Computed values

With r²SCAN, we obtain for WTe2 (Pmn21) an electronic density of states near the Fermi level (within about 0.4 eV) of 0.220 states/eV per atom.

Calculations on Ta8Nb5 (P-1) with GGA-PBEsol yield an electronic density of states near the Fermi level (within about 0.4 eV) of 1.308 states/eV per atom.

Calculations on Sc9Al3O2 (#164) with GGA-PBEsol yield a unit-cell edge length a of 6.166 Å and a c-axis lattice parameter of 7.558 Å.

Calculations on ordered In0.8Ga0.2As(100) (#82) (14.2 Å film) with DFT-LDA yield an ionisation energy of 4.70 eV.

With GGA-PBEsol, we obtain for CoB2SnO6 (#148) a max. atomic spin moment ms of 2.578 μ_B.

Calculations on Ta2Nb2CN(11-20) (#156) (4.7 Å film) with GGA-PBEsol (remark: doubtful) yield an electronic density of states near the Fermi level (within about 0.2 eV) of 0.764 states/eV per atom.

Calculations on a neutral O vacancy (next to 6 Ba) in Ba4RhO6 (I4/mmm) (33-atom cell) with GGA-PBEsol yield an electronic density of states near the Fermi level (within about 0.4 eV) of 0.331 states/eV per atom.

Calculations on Y2SiS (I41/amd) with r²SCAN+SOC yield an electronic density of states near the Fermi level (within about 0.2 eV) of 0.166 states/eV per atom.

Calculations on Sr2PdCuAs2 (#187) with r²SCAN+rVV10 yield a formation energy from the elements of -1.02 eV/atom.

With HLE16, we obtain for Cs2CdNiF6 (Fm-3m) (remark: not the ground state) a calculated energy gap between occupied and unoccupied states of 1.560 eV.

With N12, we obtain for HfZr4Zn3 (P4/mmm) an electronic density of states near the Fermi level (within about 0.4 eV) of 0.834 states/eV per atom.

Calculations on the (001) surface of Ca5Pd2 (C2/c) (11.3 Å film) with HSE (remark: doubtful: it includes the strain energy of another functional's geometry) yield a surface formation energy of 0.69 J m⁻².

Calculations on NaAuBr2 (#166) with r²SCAN yield a calculated band-gap energy of 3.14 eV.

Calculations on a freestanding sheet of Hf4VS8Se2 (#8) (2 layers) with HISS (remark: doubtful: the reference from which the result counts may be unsound) yield an ionisation energy of 6.88 eV.

Calculations on Ni2CuSn4 (#166) with HISS yield an electronic density of states near the Fermi level (within about 0.2 eV) of 0.249 states/eV per atom.

Calculations on WNi2(110) (#71) (8.5 Å film) with HSE (remark: doubtful: it includes the strain energy of another functional's geometry) yield a surface formation energy of 2.66 J m⁻².

Calculations on the neutral point defect V_O (next to 1 Ge and 2 Pd) in a sheet of Pd2GeO6 (27-atom cell) with LAK (remark: doubtful) yield an electron affinity χ of 6.44 eV.

Calculations on In substituting for Sr in cubic SrTiO3 (Pm-3m) (1 in 8) with PBEsol+U yield a calculated energy gap between occupied and unoccupied states of 0.024 eV.

With r²SCAN, we obtain for the point defect La_Eu in EuMg2Sb2 (#164) (1 in 6) an electronic density of states near the Fermi level (within about 0.4 eV) of 0.404 states/eV per atom, a spin polarisation near the Fermi level of 70.61 %, a total spin moment ms of the cell of 35.37 μ_B and a max. atomic spin moment ms of 6.936 μ_B.

With r²SCAN+rVV10, we obtain for the point defect As_Se (site 1 of 3) in ordered WS0.5Se1.5 (#25) (1 in 12) (remark: doubtful: the moment doesn't fit the electron count, so bands are partly filled on this k-mesh) a total spin moment ms of the cell of 0.667 μ_B and a max. atomic spin moment ms of 0.115 μ_B.

Calculations on W2VReS8 (#44) with r²SCAN+rVV10 (remark: doubtful: it includes the strain energy of another functional's geometry) yield a formation energy from the elements of -0.99 eV/atom.

With r²SCAN, we obtain for ordered Mg0.5Hg0.5S(010) (#26) (14.0 Å film) an ionisation energy of 6.48 eV.

With r²SCAN, we obtain for a neutral As-on-Pd antisite (12-fold site) in MgPd7As2Te2 (I4/mmm) (24-atom cell) an electronic density of states near the Fermi level (within about 0.4 eV) of 0.380 states/eV per atom.

Calculations on sigma-Ni2P2O7 (#14) with r²SCAN (remark: not the ground state) yield a max. atomic spin moment ms of 1.730 μ_B.